First-principles data

B4BeCHf3 (space group P-6m2) was studied in DFT (r2SCAN), where its resistivity ρ at 300 K equals 6.7 μΩ cm.
AlCu6Si (space group Pmm2) was studied in DFT-PBEsol, where its resistivity ρ at 300 K equals 6.0 μΩ cm.
BNNiSm (space group P4/nmm) was studied in DFT (r2SCAN), where its resistivity ρ at 300 K equals 23.7 μΩ cm.
C7Cr9N2 (space group P-6m2) was studied in DFT-PBEsol, where its resistivity ρ at 300 K equals 7.5 μΩ cm.